Simulation summary

| Crystal | Space group | Theory | Density of states within about 0.2 eV of the Fermi energy [states/eV per atom] |
|---|---|---|---|
| Ti2CuGe | P4/mmm | r²SCAN+SOC | 0.908 |